First-principles data

Sr2CuReO6 (P21/c); r²SCAN; volume 12.7 Å^3/atom